DFT results

When a neutral Ir-on-Ti antisite in Ti3Ir2Zn3 in P-62m (24-atom cell, from the pure elements) is calculated with HSE (remark: doubtful: it includes the strain energy of another functional's geometry), the E_f is 0.95 eV.

We ran LDA on neutral V_Cl in Cs2RuCl2Br4 in I4/mmm (supercell size: 36 atoms, reference: pure elements) (remark: doubtful: it includes the strain energy of another functional's geometry) and found that its E_f is 2.07 eV.

We ran LDA on neutral In_i in YInSe3 in R-3 (supercell size: 30 atoms, reference: pure elements) (remark: doubtful: it includes the strain energy of another functional's geometry) and found that its E_f is 0.44 eV.

We ran SCAN on neutral Rb_Au in RbMgAuTe2 in C2/m (supercell size: 30 atoms, reference: pure elements) (remark: doubtful: it includes the strain energy of another functional's geometry) and found that its E_f is -1.28 eV.

We ran HSE on a neutral C vacancy in Ge8SiC in Imm2 (50-atom cell, from the pure elements) (remark: doubtful: it includes the strain energy of another functional's geometry) and found that its E_f is -1.10 eV.

When a neutral Ca vacancy in CaAu7 in Fm-3m (32-atom cell, Au-rich) is calculated with PBEsol+SOC (remark: doubtful: it includes the strain energy of another functional's geometry), the E_f is 0.99 eV.

When neutral H_i in Ta3Mo5 in Im-3m (Ta-rich environment, 32 atoms per supercell) is calculated with r2SCAN+D3(BJ)+SOC, the E_f is 0.04 eV.

When neutral Al_Nb (site 2 of 5) in Nb12Al3Sn in Pmmm (supercell size: 32 atoms, reference: pure elements) is calculated with HSE (remark: doubtful: it includes the strain energy of another functional's geometry), the E_f is -0.35 eV.

We ran GGA-PBEsol on neutral Si_Mg in MgCe2Si2 in P4/mbm (supercell size: 30 atoms, reference: pure elements) and found that its E_f is 0.19 eV.

We ran GGA-PBEsol on neutral V_Ru (next to 8 Hf) in ordered Hf0.75Zr0.25Ru in Pmmm (supercell size: 32 atoms, reference: pure elements) and found that its E_f is 2.31 eV.

We ran r²SCAN on a neutral Zn-on-Y antisite (site 3 of 3) in Y5IrZn4 in P4/mmm (40-atom cell, from the pure elements) and found that its E_f is 1.61 eV.

When neutral O_i in Sc3PTe in P-1 (supercell size: 30 atoms, reference: pure elements) is calculated with MACE-MPA-0 (machine-learned potential), the E_f is -5.32 eV.

We ran r²SCAN on neutral V_Zn in MgBeZn2O4 in I-42m (supercell size: 40 atoms, reference: pure elements) and found that its E_f is 6.04 eV.

When a neutral Se-on-S antisite (site 2 of 4) in Pb4S3Se in P-1 (32-atom cell, from the pure elements) is calculated with vdW-DF3-opt2 (remark: doubtful: it includes the strain energy of another functional's geometry), the E_f is 0.24 eV.

We ran LDA on neutral H_i in Ca2RuZn3 in R-3m (supercell size: 24 atoms, reference: pure elements) (remark: doubtful: it includes the strain energy of another functional's geometry) and found that its E_f is -0.72 eV.

We ran PET-MAD-S 1.6 (machine-learned potential) on a neutral Y vacancy in YScSb2 in P-3m1 (36-atom cell, from the pure elements) and found that its E_f is 4.96 eV.

We ran LDA on neutral V_Ge in GeSi2 in P63/mmc (Si-rich environment, 36 atoms per supercell) (remark: doubtful: it includes the strain energy of another functional's geometry) and found that its E_f is 2.54 eV.

When neutral V_Nb in ScNbB3 in Cmcm (supercell size: 50 atoms, reference: pure elements) is calculated with SevenNet-0 (machine-learned potential), the E_f is 3.45 eV.

We ran GGA-PBEsol on neutral Te_i in MgMnTeO6 in P312 (supercell size: 27 atoms, reference: pure elements) (remark: not the ground state) and found that its E_f is 3.85 eV.

When a neutral Ti-on-Al antisite (next to 4 Al, 4 Nb and 4 Ti) in Ti2NbRuAl4 in Pmmm (32-atom cell, from the pure elements) is calculated with MACE-MPA-0 (machine-learned potential), the E_f is 0.84 eV.

We ran LDA on neutral S_i in Al2SSe2 in Imm2 (supercell size: 45 atoms, reference: pure elements) (remark: doubtful: it includes the strain energy of another functional's geometry) and found that its E_f is 0.32 eV.

When neutral Sn_i in ordered Sn0.1Si0.9 in I-4 (Sn-rich environment, 30 atoms per supercell) is calculated with HSE (remark: doubtful: it includes the strain energy of another functional's geometry), the E_f is 4.81 eV.

We ran r²SCAN on neutral Cd_S in ordered Mg0.5Cd0.5S in P-4m2 (supercell size: 32 atoms, reference: pure elements) and found that its E_f is 5.63 eV.

When neutral V_Pd in CaPdCuGa in R3m (supercell size: 32 atoms, reference: pure elements) is calculated with PET-OMat-S (machine-learned potential), the E_f is 1.47 eV.